{"formula": "wurtzite AlN", "sg": "P63mc", "case": "S on N's site next to Zr on Al's site, charge 0, spin 1, about C3v symmetry, nucleus: Al with 4 N at 1.89 to 1.92 Å, 4.38 Å from the atom with the most spin", "xc": "HSE06 hybrid DFT", "aluminum-27 nuclear quadrupole coupling eQV_zz/h [MHz]": 3.37, "η_EFG": 0.00, "N↑ − N↓ in the atom's Voronoi cell [electrons]": 0.010, "local s-channel spin population (PAW-sphere projection) [electrons]": -0.001, "d contribution to the site's PAW-sphere spin magnetisation [electrons]": 0.002}
{"formula": "α-Al2O3", "sg": "R-3c", "case": "Zn on Al's site next to Zr on Al's site, charge +1, spin 1/2, about C1 symmetry, nucleus: Al with 6 O at 1.82 to 2.00 Å, 1.86 Å from the atom with the most spin", "xc": "PBEsol on HSE06 geometries", "aluminum-27 nuclear quadrupole coupling eQV_zz/h [MHz]": -3.16, "N↑ − N↓ in the atom's Voronoi cell [electrons]": -0.004}